r²SCAN+rVV10 run on β-SnS [Cmcm] finished: density = 5.23 g/cm³, energy above competing phases = 22 meV/atom, cohesive energy = 3.74 eV/atom [experiment: SnS (Pnma): density = 5.27 g/cm³, cohesive energy = 682 kJ/mol, or 3.53 eV per atom (heats of formation)]